Compound  Case  Theory  Remark  Result
hydrogen-covered silicon (001)-2×1 surface with its in-plane lattice parameter changed by −1.5%  reaction Sn (second layer) + Si (top layer) → Sn (top layer) + Si (second layer) (direct exchange between the top two layers; the two bonded atoms swap places directly, with no adatom or vacancy to help), A = 2.29 nm² per surface cell  rev-vdW-DF2//r2SCAN+rVV10  not checked against measurements  reaction energy (ΔE_rxn) -0.04 eV
the reaction Al(CH2CHCH2)(C2H5)* → Al(CH2CHCH2)* + C2H5* on Al/Rh-terminated RhAl(110)  -  optB88-vdW//rev-vdW-DF2  this method puts whole depositions too far uphill; a bond is so stretched that an adsorbate may be little more than its pieces  reaction energy E_rxn, non-interacting separate adsorbates 0.48 eV
elementary step *BO → *B + *O on Ir(211)  -  RPBE//rev-vdW-DF2  not checked against measurements  reaction energy E_rxn, non-interacting separate adsorbates 0.14 eV
pristine Mo(110)  reaction Ru(EtCp)2 → C14H17Ru* + H* (by C-H scission; Ru(EtCp)2 = bis(ethylcyclopentadienyl)ruthenium) at a full inhibitor layer of bis(dimethylamino)dimethylsilane (bound by SiMe2(NMe2)2 → SiC6H17N2* + ½ H2; 2.0 per nm²), less one molecule per cell,, A = 1.54 nm² per cell  optB88-vdW//r2SCAN+rVV10  not checked against measurements; the inhibitors move aside, over an unknown barrier  adsorbed-product state energy with respect to the isolated reactants -2.40 eV